First-principles data

## Li4MgGe in P6/mmm
DFT-r2SCAN results
shear modulus of elasticity: 31 GPa
elastic modulus (E): 70 GPa

## Ti3Nb2Mo in P21/m, (10-1) surface
DFT-r2SCAN results
workfunction: 4.5 eV

## cubic GdNi7O12 in Im-3, No. 204
r2SCAN+DMFT at 600 K, paramagnetic results
largest DMFT instantaneous on-site magnetic moment (z component): 1.37 μB
maximum persistent local moment μ_loc (one Cartesian component, paramagnetic DMFT): 1.07 μB
calculated energy gap of the paramagnetic state from dynamical mean-field theory: 0.0 eV

## monoclinic LiVF5·H2O in C2, No. 5
the RPA on the spins' coupling (on r2SCAN+U's orbitals) results
remark: too small to rank the orders
RPA energy gain of ferromagnetic over antiparallel alignment: 0.0 meV per magnetic atom

## tetragonal Rb2NiO2 in I4/mmm, No. 139
r2SCAN+U results
calculated band gap E_g: 2.7 eV

## orthorhombic lanthanum monogermanide in Cmcm, No. 63, (010) facet
DFT-r2SCAN results
surface energy γ: 0.9 J/m²

## Fe14GaGe in Cmmm
r2SCAN+DMFT at 600 K with a fixed double counting results
magnetic-ion character at the poorer band edge in DMFT, set to 0 if gapless or if a wide band determines the gap: 0.00 %
mean long-time local moment on iron in dynamical mean-field theory: 1.62 μB

## monoclinic strontium hexahydroxocuprate(II) in P2_1/c, No. 14
r2SCAN+rVV10 results
formation enthalpy: -1.7 eV atom⁻¹